Computed values

Formula & Symmetry & Theory & Mean distance from La to its 7 nearest neighbours [Å] & Mean distance from Lu to its 7 nearest neighbours [Å] \\
\hline
LaLuO$_6$Y$_2$ & Pm & r2SCAN & 2.498 & 2.340 \\